DFT results

BiFr4Br [C2/c] by r²SCAN+rVV10 -> bismuth 6s density of states at the Fermi energy per eV per bismuth atom 0.00, bismuth 6p density of states at the Fermi energy per eV per bismuth atom 0.16, bromine 4p density of states at the Fermi energy per eV per bromine atom 0.00